Calculated properties

Q: What does r2SCAN ΔSCF on HSE06 geometries give for a Hf atom (bonded to 6 O at 2.02 to 2.39 Å and 1 N at 2.10 Å; bonded to the added N; 1.3 Å into the monoclinic HfO2 from the interface) at an O vacancy with added N (charge -1; 0.3 Å into the monoclinic HfO2 from the interface) in a stack of monoclinic HfO2(001) slab supported on non-crystalline SiO2 (remark: atoms' shifts narrowly missed their lab check; one small model of the interface; the frozen core made Hf's shifts 21% too large in test molecules)?
A: The ΔBE of Hf 4f (reference: mean line inside monoclinic HfO2, defect absent) is -0.58 eV.

Task: estimate the r2SCAN result for Sn replacing Y (Sn_Y) in cubic yttrium sesquioxide [Ia-3] (on the Y site with 6 O neighbours at a mean 2.28 Å, net spin 0 μB at charge -1 and 1 μB at charge -2) (remark: one charge is never the lowest (negative U); from an extrapolated curve; such values missed their lab check).
Answer: relaxation energy in charge state -2, from the equilibrium geometry of charge state -1 1.10 eV and Huang–Rhys factor on the q = -2 potential energy surface, starting from the q = -1 structure 50